Simulation summary

crystal  symmetry  method  volume per atom [A^3/atom]
KAg$_{2}$  Imma  PET-OMAD-S (machine-learned potential)  26
Mg$_{3}$Rh$_{2}$PdIn$_{3}$  P$\bar{6}$2m  HISS  18